MgAl2Te2Se2 [P1, no. 1]; r²SCAN+rVV10; single-crystal elastic constant C24 -7.0 GPa; single-crystal elastic constant C25 2.1 GPa; single-crystal elastic constant C26 1.4 GPa; single-crystal elastic constant C34 -5.9 GPa; single-crystal elastic constant C35 0.0 GPa; single-crystal elastic constant C36 -0.3 GPa
MgRhIn5 [P4/mmm, no. 123]; DFT (r2SCAN); single-crystal elastic constant C11 101 GPa; single-crystal elastic constant C12 45.5 GPa; single-crystal elastic constant C13 51.3 GPa; single-crystal elastic constant C33 77.9 GPa; single-crystal elastic constant C44 2.8 GPa; single-crystal elastic constant C66 12.0 GPa
Ba2LaPtO6 [Fm-3m, no. 225]; DFT (r2SCAN); single-crystal elastic constant C11 262 GPa; single-crystal elastic constant C12 71.2 GPa; single-crystal elastic constant C44 30.2 GPa
C18H12Br5Fe2N6S6 [R3, no. 146]; r²SCAN+rVV10; single-crystal elastic constant C11 21.9 GPa; single-crystal elastic constant C12 10.7 GPa; single-crystal elastic constant C13 10.2 GPa; single-crystal elastic constant C33 18.4 GPa; single-crystal elastic constant C44 7.8 GPa; single-crystal elastic constant C14 -0.7 GPa
Ta3GeC [Cmcm, no. 63]; DFT (r2SCAN); single-crystal elastic constant C44 105 GPa; single-crystal elastic constant C55 141 GPa; single-crystal elastic constant C66 173 GPa
YAgTeS [P21, no. 4]; r²SCAN+rVV10; single-crystal elastic constant C46 0.3 GPa
Magnéli phase V6O11; r²SCAN+U; single-crystal elastic constant C45 0.9 GPa; single-crystal elastic constant C46 -13.9 GPa; single-crystal elastic constant C56 -15.9 GPa
Sr2LaYS4 [P2/m]; r²SCAN+rVV10; single-crystal elastic constant C11 129 GPa; single-crystal elastic constant C12 36.8 GPa; single-crystal elastic constant C13 52.1 GPa; single-crystal elastic constant C22 128 GPa; single-crystal elastic constant C23 52.5 GPa; single-crystal elastic constant C33 113 GPa
Pt3Al [P4/mbm, no. 127]; DFT (r2SCAN); single-crystal elastic constant C11 369 GPa; single-crystal elastic constant C12 152 GPa; single-crystal elastic constant C13 197 GPa; single-crystal elastic constant C33 345 GPa; single-crystal elastic constant C44 97.0 GPa; single-crystal elastic constant C66 56.7 GPa
Fe3PdAl4 [P2/m, no. 10]; DFT (r2SCAN); single-crystal elastic constant C44 116 GPa; single-crystal elastic constant C55 50.9 GPa; single-crystal elastic constant C66 117 GPa; single-crystal elastic constant C15 22.5 GPa; single-crystal elastic constant C25 -4.4 GPa; single-crystal elastic constant C35 14.2 GPa
Cu3Ga2Cr12Se24 [I-4m2]; DFT (r2SCAN); single-crystal elastic constant C11 111 GPa; single-crystal elastic constant C12 46.1 GPa; single-crystal elastic constant C13 51.9 GPa; single-crystal elastic constant C33 105 GPa; single-crystal elastic constant C44 30.3 GPa; single-crystal elastic constant C66 26.4 GPa
C21H13CdNO4 [P-1]; r²SCAN+rVV10; single-crystal elastic constant C44 11.3 GPa; single-crystal elastic constant C55 17.5 GPa; single-crystal elastic constant C66 7.5 GPa; single-crystal elastic constant C14 5.2 GPa; single-crystal elastic constant C15 -5.9 GPa; single-crystal elastic constant C16 -4.0 GPa